Computed values

TlDySe₂ (R3̄m, No. 166) by r2SCAN+rVV10 → occupation n_6s per Tl atom 1.9, centre of gravity of the occupied Tl 6s states with respect to the top of the valence band -5.00 eV, occupation n_6p per Tl atom 0.9, occupation n_5d per Dy atom 1.8, occupation n_4p per Se atom 4.6, centre of gravity of the occupied Se 4p states with respect to the top of the valence band -2.73 eV
Ta₂VAu₂ (I4/mmm, No. 139) by r2SCAN → occupation n_5d per Ta atom 4.0, mean energy of the filled tantalum 5d states measured from the Fermi level -2.38 eV, occupation n_3d per V atom 4.0, mean energy of the filled vanadium 3d states measured from the Fermi level -1.37 eV, occupation n_5d per Au atom 9.5, mean energy of the filled gold 5d states measured from the Fermi level -5.41 eV
Ni₈AlSi₂ (Immm, No. 71) by r2SCAN → occupation n_3d per Ni atom 8.9, mean energy of the filled nickel 3d states measured from the Fermi level -2.04 eV, occupation n_3p per Al atom 2.5, mean energy of the filled aluminum 3p states measured from the Fermi level -4.14 eV, occupation n_3p per Si atom 3.1, mean energy of the filled silicon 3p states measured from the Fermi level -4.76 eV
CrV2O7 (Pa-3) by r2SCAN+U → occupation n_3d per Cr atom 3.8, centre of gravity of the occupied Cr 3d states with respect to the top of the valence band -3.34 eV, occupation n_3d per V atom 2.9, centre of gravity of the occupied V 3d states with respect to the top of the valence band -3.81 eV, occupation n_2p per O atom 4.8, centre of gravity of the occupied O 2p states with respect to the top of the valence band -2.88 eV
LaY₇O₁₂ (I2₁2₁2₁, No. 24) by r2SCAN → occupation n_2p per O atom 4.9, centre of gravity of the occupied O 2p states with respect to the top of the valence band -1.45 eV
C₁₂H₁₅O₂S₄Sb (P1̄, No. 2) by r2SCAN+rVV10 → occupation n_5s per Sb atom 1.8, centre of gravity of the occupied Sb 5s states with respect to the top of the valence band -7.27 eV, occupation n_5p per Sb atom 2.3, centre of gravity of the occupied Sb 5p states with respect to the top of the valence band -2.44 eV, occupation n_1s per H atom 0.7, centre of gravity of the occupied H 1s states with respect to the top of the valence band -5.38 eV
Sc₆Fe₂Ge (Immm, No. 71) by r2SCAN → occupation n_3d per Sc atom 1.9, mean energy of the filled scandium 3d states measured from the Fermi level -1.43 eV, occupation n_3d per Fe atom 6.9, mean energy of the filled iron 3d states measured from the Fermi level -2.24 eV, occupation n_4s per Ge atom 1.5, mean energy of the filled germanium 4s states measured from the Fermi level -8.78 eV
HfCo₃Al₂ (P3̄m1, No. 164) by r2SCAN → occupation n_5d per Hf atom 3.3, mean energy of the filled hafnium 5d states measured from the Fermi level -3.01 eV, occupation n_3d per Co atom 7.9, mean energy of the filled cobalt 3d states measured from the Fermi level -2.13 eV, occupation n_3p per Al atom 2.4, mean energy of the filled aluminum 3p states measured from the Fermi level -3.77 eV